Calculated properties

Within r2SCAN meta-GGA, CuAu₈Si₂ (space group Immm) is found to have a hyperbolic spectral bandwidth Δ(ħω) of 0.00 eV and a mean imaginary part of the interband dielectric function from 800 to 2500 nm of 45.